rev-vdW-DF2 run on ruthenium incorporated at one Si lattice site 4.6 Å beneath the NiSi₂(111) surface (Si-terminated), ruthenium relaxes away from the ideal site (remark: this method missed its lab check on pure metals) finished: energy to replace one silicon atom with ruthenium using the elemental solids as reservoirs = 0.22 eV
HSE06 run on carbon interstitial (C_i) in the vicinity of the SiO₂–4H-SiC(112̄0) interface, in a-SiO₂, 0.9 Å from interface 1, bonded to 1 C + 2 Si for q = +2 and 1 C + 2 Si for q = -2 (remark: one site in one model; the defect moves or rebonds away from this site; this method missed its lab check) finished: isotropic C1̄3 hyperfine coupling of the atom with the largest spin density, charge state -1 = 84.3 MHz
CCSD(T)//ωB97X-D3(BJ) run on gas-phase dissociative ionization e⁻ + C3H6 → allyl⁺ + H + 2 e⁻, parent molecule: propene, allyl: allyl radical finished: minimum energy thermochemically required for the reaction at 0 K = 11.81 eV
PBE0-D3(BJ)/SMD//B3LYP-D4 with no outer waters and a literature proton hydration energy run on the aqueous equilibrium [Sc(OH)2(H2O)4]⁺ ⇌ [Sc(OH)3(H2O)3] + H⁺ (remark: the same calculation in ωB97M-V/SMD missed its lab check; the method's mean absolute error on like measurements is 4.1 log units; a structure keeps a stray imaginary mode) finished: dissociation constant (pKa, 25 °C) = 9.0
RPBE//r2SCAN+rVV10 run on fluorinated (110) face of rutile-phase SnO₂ carrying 9.3 fluorine atoms per square nanometer, reaction Sn* + 4 F* + Hhfac(g) → Sn vacancy + SnF3(hfac)(g) + HF(g) at a top Sn atom (originally bonded to 5 O and 1 F), in-plane supercell area: 1.29 nm2 (remark: r2SCAN+rVV10 missed its lab check on which materials etch; sensitive to the slab's thickness) finished: overall energy of reaction per atom etched = 2.80 eV
HSE06 (partly with r2SCAN force constants) + T-matrix and Boltzmann transport run on wurtzite GaN in P63mc, Be on Ga's site, charge -1, no free-carrier scattering, 1e20 defects/cm³, averaged over directions (remark: the same calculation in r2SCAN missed its lab check on dopants that give free carriers; the defect's scattering is probably a little low) finished: lattice thermal conductivity κ_L at room temperature for a boundary mean free path of 20 nm = 17.6 W/(m K), lattice thermal conductivity κ_L at room temperature for a boundary mean free path of 100 nm = 41.7 W/(m K), lattice thermal conductivity κ_L at room temperature for a boundary mean free path of 1000 nm = 89.3 W/(m K)
r2SCAN-D4/SMD//B3LYP-D4 run on aqueous Ti(OH)₃-OTi(OH)₃ + HF reaction (Ti–O cleavage, TiO₂ cluster model), microsolvated by 3 extra waters, 1 mol/L etchant, metal binds the entering ligand first (remark: this method missed its lab check; the change with temperature is unreliable; the metal has fewer neighbors than in many solids, so may react far more easily than its film; the metal may hold too few waters; ωB97M-V's barriers on metals are below measured ones; forms with a further bridge, which can be much lower, were left out) finished: log10 of the pseudo-first-order Eyring rate constant per bond in s⁻¹ at 80 °C and 1 mol/L etchant = 6.4
RPBE run on Ru_6 cluster on the clean TaC(100) surface, prior to any reaction with the substrate (remark: the same calculation in r2SCAN+rVV10 missed its lab check; a larger cell may hold a lower, longer shape) finished: energy of the heaped or upright form less the flat-lying form = 0.07 eV
PBE0-D3(BJ)//ωB97X-D3(BJ) run on gas-phase dissociative electron attachment e⁻ + B(OMe)2 → B(OMe) + OCH3⁻ (remark: not checked against measurements) finished: minimum energy thermochemically required for the reaction at 0 K = 2.35 eV
HSE06 run on baddeleyite (zirconia), pair made of chlorine on the oxygen site and a missing oxygen atom, charge -2, spin 1/2, on the O site with 4 Zr at a mean 2.21 Å and the O site with 3 Zr at a mean 2.09 Å, about C1 symmetry, nucleus: Zr with 5 O at 2.13 to 2.45 Å and 1 Cl at 2.41 Å, 3.19 Å from the atom with the most spin (remark: hardly checked against measurements for such a metal; the orbital term is left out, and may be large; the isotropic part lacks core polarization) finished: anisotropic component (A∥ − A_iso)/2 of the ⁹¹Zr hyperfine tensor = 5.74 MHz
HSE06 run on hydrogen interstitial (H_i) in a-In-Ga-Zn-O with In:Ga:Zn = 5:1:6 (remark: a learned potential made the glass; not checked against measurements; the RPA puts such levels lower in energy) finished: standard deviation of ε(+1/-1) across sites (hydride only for q = -1) = 0.16 eV
r2SCAN+rVV10 run on Hf₀.₅Zr₀.₅O₂:Y (6.25 cat%) in the monoclinic P21/c phase with compensating V_O on 1.56% of sites, film constrained in plane to the (001) net of the polar phase, biaxially strained by +1%, own lowest-energy orientation, alloy modeled by one Hf₁₅Zr₁₅Y₂O₆₃ SQS finished: volumetric mass density = 7.706 g/cc, effective frequency of the polar lattice vibrations = 337 cm^-1
r2SCAN+rVV10 run on 5-atom Co cluster on clean beta-phase Mo₂N(001), minimum-energy configuration found, non-reacted with the surface (remark: this method missed its lab check; rests on an intact structure that is metastable against reacting with the surface; the program warned about an electronic state; the slab's magnetism may be an artefact) finished: energy to remove one atom from the cluster as an isolated adatom = 0.24 eV
r2SCAN run on amorphous oxide with a metal composition of In:Ga:Zn = 3:2:1, Ga atom (bonded to 4 O; 3.86 Å from the defect) at an O vacancy (charge +2; the missing O was bonded to 2 In and 1 Ga; nearest metals In at 2.0 Å, In at 2.4 Å, Ga at 2.6 Å, Ga at 3.0 Å and Ga at 3.4 Å) (remark: such values missed their lab check; a learned potential made the glass; the sign means little, as η is near 1) finished: ⁷¹Ga quadrupolar coupling constant C_Q = -28.9 MHz, EFG tensor asymmetry = 0.96
r2SCAN+rVV10 run on Ruddlesden-Popper phase Sr₄Ti₃O₁₀ with 1 La-for-Sr and 1 Al-for-Ti substitutions per 2 formula units, lowest arrangement found, stress-free, space group C2, the ideal Ruddlesden-Popper cell's axes a ≤ b (remark: not checked against measurements; includes local shifts around the defects) finished: mean Ti polar displacement ⟨u_a⟩ = 0.000 Å, average polar displacement of Ti along b = 0.000 Å, mean polar displacement Δ_Ti along c = 0.004 Å
HSE06 run on alpha-alumina in R3̄c, no. 167, pair made of fluorine on the oxygen site and interstitial hydrogen, lowest-energy configuration for each charge state (remark: not checked against measurements) finished: relaxation volume in charge state 0 = 5.4 Å^3, slope of the defect formation energy versus biaxial strain in the (001) plane (tensile positive) for charge state 0 = -175 meV/%, minimum ∂E_form/∂ε over orientations, uniaxial tension along [100] with lateral relaxation, charge state 0 = -103 meV/%, strain sensitivity of the defect formation energy under [100] uniaxial tensile stress, signed maximum over orientations (q = 0) = -23 meV/%